Computed values

Formula, Case, Functional, Remark, Result
the reaction Al(EtCp)I2* → Al(EtCp)I* + I* on Al/Ir-terminated IrAl(110), -, optB88-vdW//rev-vdW-DF2, "the same calculation in rev-vdW-DF2 missed its lab check; an adsorbate's ring lies on the surface, and has nearly left its metal; DFT didn't follow the whole path", activation barrier relative to the adsorbed reactant 0.05 eV
CH3CH(CH3)OH* → CH3CH(CH3)O* + H* on Ru(0001) precovered with 1.3 cod nm⁻², "1.59 nm² cell, cod: 1,5-cyclooctadiene", RPBE//rev-vdW-DF2, "the reactant is unbound in this method, so this means little", activation barrier relative to the adsorbed reactant 0.68 eV
RhCl(CO)2* dissociation into RhCl(CO)* and CO* on Rh(211) with 7.5 preadsorbed CH3 per nm², 1.07 nm² cell, RPBE//rev-vdW-DF2, "the layer rearranges into a higher form than its reference, and a lower one may exist; the reactant is unbound in this method, so this means little", activation barrier relative to the adsorbed reactant 0.51 eV
the reaction SiH2Cl2* → SiHCl2* + H* on Si-terminated PtSi(011) (axes b < a < c) precovered with 6.3 Cl per nm², 1.58 nm² cell, RPBE//rev-vdW-DF2, "the surface itself rearranges; the reactant is unbound in this method, so this means little", activation barrier relative to the adsorbed reactant 1.79 eV
reaction NiCp2* → Ni(Cp)* + (Cp)* on Ni/Si-terminated NiSi(111) precovered with 3.9 I per nm², 1.54 nm² cell, r²SCAN+rVV10//rev-vdW-DF2, "the same calculation in rev-vdW-DF2 missed its lab check on clean surfaces' barriers; the layer rearranges into a higher form than its reference, and a lower one may exist; DFT didn't follow the whole path", activation barrier relative to the adsorbed reactant 1.27 eV
the reaction HCl* → Cl* + H* on Al/Rh-terminated RhAl(110) precovered with 8.9 O per nm², 1.01 nm² cell, rev-vdW-DF2, "this method missed its lab check on clean surfaces' barriers; the surface itself rearranges; an adsorbed state may be short-lived; only a state on top of the layer, and a chemisorbed one may have been missed; the saddle has no imaginary mode on a rigid slab; may include a further rebuilding of the surface", activation barrier relative to the adsorbed reactant 0.04 eV
reaction Si3H8* → SiH3SiH2SiH2* + H* on Si-terminated IrSi(011) (axes b < a < c) precovered with 2.5 CH2CHCH2 per nm², 1.57 nm² cell, RPBE//rev-vdW-DF2, "it may split as it lands; the saddle has no imaginary mode on a rigid slab; the layer rearranges into a higher form than its reference, and a lower one may exist; the saddle is mainly another motion than the bond's breaking; the reactant is unbound in this method, so this means little", activation barrier relative to the adsorbed reactant 0.84 eV
reaction Ir(cod)(Cp)* → Ir(Cp)* + cod* on Ir(211) precovered with 1.6 (Cp) per nm², "1.82 nm² cell, cod: 1,5-cyclooctadiene", rev-vdW-DF2, "this method missed its lab check on clean surfaces' barriers; an adsorbate's ring lies on the surface, and has nearly left its metal; the barrier may be far too high, as the path may not begin at the reactant's lowest pose; the path may rise further; only an estimate, as no saddle converged", activation barrier relative to the adsorbed reactant 2.77 eV
the reaction TaBr5* → TaBr4* + Br* on Al-terminated Al3Ta(110) precovered with 5.0 C2H5 per nm², 1.4 nm² cell, rev-vdW-DF2, "this method missed its lab check on clean surfaces' barriers; the layer rearranges into a higher form than its reference, and a lower one may exist", activation barrier relative to the adsorbed reactant 0.68 eV; E_TS − E(gas-phase reactant) 0.17 eV
the reaction Ti(CH3)* → Ti(CH2)* + H* on Si/Ti-terminated C54-TiSi2(131) (axes a < b < c), -, optB88-vdW//rev-vdW-DF2, the same calculation in rev-vdW-DF2 missed its lab check, activation barrier relative to the adsorbed reactant 1.06 eV
reaction Ni(CH2CHCH2)(Cp)* → Ni(CH2CHCH)(Cp)* + H* on Si-terminated NiSi2(111) precovered with 7.8 Cl per nm², 1.15 nm² cell, rev-vdW-DF2, "this method missed its lab check on clean surfaces' barriers; the surface itself rearranges; the layer rearranges into a higher form than its reference, and a lower one may exist", activation barrier relative to the adsorbed reactant 2.24 eV; E_TS − E(gas-phase reactant) 1.57 eV
Co(CH2CHCH2)(CO)3(a) → Co(CH2CHCH2)(CO)2(a) + CO(a) on Si-terminated CoSi2(111) with 6.1 adsorbed CH2CHCH2 per nm², 1.49 nm² cell, r²SCAN+rVV10//rev-vdW-DF2, the same calculation in rev-vdW-DF2 missed its lab check on clean surfaces' barriers; the surface itself rearranges; a lower path may have been missed, activation barrier relative to the adsorbed reactant 1.62 eV; E_TS − E(gas-phase reactant) 0.91 eV
reaction MoH2(EtCp)2* → MoH2(EtCp)* + (EtCp)* on Mo(110), -, rev-vdW-DF2, "this method missed its lab check; an adsorbate's ring lies on the surface, and has nearly left its metal; it probably has a faster way to split", activation barrier relative to the adsorbed reactant 0.36 eV
"adsorbed CH3CHO → adsorbed CH3CO + adsorbed H on η2-CuAl(001) with Al/Cu termination, lattice axes labelled so that b < c < a", -, optB88-vdW//rev-vdW-DF2, the same calculation in rev-vdW-DF2 missed its lab check, activation barrier relative to the adsorbed reactant 0.67 eV; E_TS − E(gas-phase reactant) -1.43 eV
the reaction Ni(tmeda)Cl2* → Ni(CH3N(CH3)CH2CHN(CH3)CH3)Cl2* + H* on Al-terminated NiAl(100), tmeda: tetramethylethylenediamine, r²SCAN+rVV10//rev-vdW-DF2, "the same calculation in rev-vdW-DF2 missed its lab check; may be bound too weakly, as this method favours another spin; the barrier may be far too high, as the path may not begin at the reactant's lowest pose; it probably has a faster way to split", activation barrier relative to the adsorbed reactant 1.66 eV; E_TS − E(gas-phase reactant) -3.19 eV
the reaction Co(acac)2* → Co(CH3C(O)CHC(CH2)O)(acac)* + H* on Co/Si-terminated CoSi(100) precovered with 6.4 Cl per nm², "1.56 nm² cell, acac: acetylacetonate", rev-vdW-DF2, this method missed its lab check on clean surfaces' barriers, activation barrier relative to the adsorbed reactant 1.53 eV
"SiH2I2* → SiHI2* + H* on Cl-precovered, Si-terminated tetragonal MoSi2(112) (8.1 Cl/nm²)", 1.24 nm² cell, optB88-vdW//rev-vdW-DF2, "the same calculation in rev-vdW-DF2 missed its lab check on clean surfaces' barriers; the surface itself rearranges; the layer has a lower arrangement that the search missed; the layer rearranges into a higher form than its reference, and a lower one may exist; may include a further rebuilding of the surface", activation barrier relative to the adsorbed reactant 2.39 eV
dissociation of adsorbed CH3CH into CH3C* and H* on Al-terminated ZrAl3(110) (D0₂₃ structure), -, rev-vdW-DF2, this method missed its lab check, activation barrier relative to the adsorbed reactant 1.13 eV
the reaction SiH2Cl2* → SiHCl2* + H* on Si-terminated MnP-type RhSi(011) (axes b < a < c) precovered with 4.4 CH2CHCH2 per nm², 1.58 nm² cell, rev-vdW-DF2, "this method missed its lab check on clean surfaces' barriers; the layer rearranges into a higher form than its reference, and a lower one may exist; DFT didn't follow the whole path", "activation barrier relative to the adsorbed reactant 1.19 eV; reverse activation energy relative to the separately adsorbed products 1.63 eV; E_TS − E(gas-phase reactant) 0.82 eV; change in transition-state energy from the clean surface, with both energies relative to the gas 1.30 eV"
AlH2Cl* → AlH2* + Cl* on Al/Cu-terminated θ-CuAl2(101), -, optB88-vdW//rev-vdW-DF2, the same calculation in rev-vdW-DF2 missed its lab check, activation barrier relative to the adsorbed reactant 0.19 eV; E_TS − E(gas-phase reactant) -1.28 eV
reaction Hf(Cp)* → Hf* + (Cp)* on Si-terminated HfSi(210) (axes b < c < a), -, rev-vdW-DF2, this method missed its lab check; a much lower path may exist, activation barrier relative to the adsorbed reactant 2.06 eV
reaction TaCp(NH)* → TaCpN* + H* on N-terminated ε-TaN(10-11), -, r²SCAN+rVV10//rev-vdW-DF2, "the same calculation in rev-vdW-DF2 missed its lab check; the barrier may be too low, as DFT didn't follow the whole path", activation barrier relative to the adsorbed reactant 0.75 eV
Si3H8* → SiH3SiHSiH3* + H* on Ru/Si-terminated RuSi(110) (CsCl-type) with 12.3 O per nm² already adsorbed, 0.97 nm² cell, rev-vdW-DF2, "this method missed its lab check on clean surfaces' barriers; the surface itself rearranges; the layer rearranges into a lower form than its reference; an adsorbed state may be short-lived; it may split as it lands; the layer has a lower arrangement that the search missed; the barrier may be too high, as the path starts above the reactants' lowest state; counts from the reactant's rearranged layer; the top may be too high, as its layer is in a higher form than the reactant's; the search may have missed a lower arrangement of the layer; may include a further rebuilding of the surface; a lower path, on which other bonds change too, may exist", activation barrier relative to the adsorbed reactant 0.69 eV
the reaction ZrCpCl* → Zr(Cp)* + Cl* on Si-terminated ZrSi2(021) (axes c < a < b), -, optB88-vdW//rev-vdW-DF2, the same calculation in rev-vdW-DF2 missed its lab check, activation barrier relative to the adsorbed reactant 0.67 eV
reaction Al(iPr-amd)I* → AlI* + iPr-amd* on Al-terminated Ni2Al3(10-11), "iPr-amd: N,N'-diisopropylacetamidinate", optB88-vdW//rev-vdW-DF2, the same calculation in rev-vdW-DF2 missed its lab check, activation barrier relative to the adsorbed reactant 1.57 eV
reaction SiF* → F* + Si* on Si-terminated NbSi2(10-12) precovered with 13.7 Si per nm², 1.53 nm² cell, optB88-vdW//rev-vdW-DF2, the same calculation in rev-vdW-DF2 missed its lab check on clean surfaces' barriers; the surface itself rearranges; the layer has a lower arrangement that the search missed, activation barrier relative to the adsorbed reactant 0.55 eV; reverse activation energy relative to the separately adsorbed products 1.12 eV
the reaction Hf(NH)F* → HfNF* + H* on Hf/N-terminated HfN(100), -, optB88-vdW//rev-vdW-DF2, "the same calculation in rev-vdW-DF2 missed its lab check; the barrier may be too low, as DFT didn't follow the whole path", activation barrier relative to the adsorbed reactant 1.21 eV